Computed values

With SevenNet-l3i5 (machine-learned potential), we obtain for Cr on the Mn site in tetragonal MnFePt3Ni3 (P-4m2) (substitution level 1/4) a substitution energy E_sub of 0.54 eV. With LDA, we obtain for a neutral Si-on-Ge antisite (site 2 of 2) in Si4CGe3 (Pmm2) (32-atom cell, from the pure elements) (remark: doubtful: it includes the strain energy of another functional's geometry) a defect formation enthalpy ΔH_f of -0.01 eV. With HSEsol, we obtain for AuInSn (C2/m) a calculated E_gap of 0.00 eV. Calculations on trigonal Zr2TiVS8 (P-3m1) with r2SCAN+D3(BJ) yield a unit cell dimension a of 3.520 angstrom and a unit-cell edge length c of 22.89 angstrom. With PBEsol, we obtain for Zn substituting for Sn in hexagonal Mn3Sn (P63/mmc) (1 in 6) a DOS near E_F (about ±0.4 eV) of 1.332 states/eV per atom, a spin polarization near E_F of 35.89 %, a total spin moment m_s of the cell of 28.16 Bohr magnetons and a highest spin magnetic moment among all atomic sites of 1.681 Bohr magnetons. Calculations on a neutral Ru-on-Sc antisite in tetragonal ScRu2Ge2 (I4/mmm) (cell size N_atoms = 25) with optB88-vdW yield a DOS near E_F (about ±0.4 eV) of 0.600 states/eV per atom. Calculations on tetragonal Pb2SSe (P4/nmm) with PET-OMat-S (machine-learned potential) yield a volume of 28.6 Å³/atom. Calculations on rhombohedral SrPdGa2 (11-20) (R-3m) (film thickness 10.8 Å) with LDA yield a work function Φ of 3.90 eV. Calculations on a neutral Zn vacancy (site 4 of 6) in trigonal Zn3SSe2 (P3m1) (cell size N_atoms = 36) with BLYP (remark: doubtful) yield a total spin moment m_s of the cell of 0.000 Bohr magnetons. Calculations on rhombohedral TaCoNiSi3 (R3m) with LDA yield a DOS near E_F (about ±0.2 eV) of 0.253 states/eV per atom. With PBEsol, we obtain for tetragonal CrFePd2Pt4 (P4/mmm) a formation energy of -0.16 eV per atom. With r2SCAN, we obtain for a neutral Co vacancy in cubic Sc2CoGa (Fm-3m) (vs. pure elements, 32 atoms/cell) (remark: not the ground state) a defect formation enthalpy ΔH_f of 0.94 eV.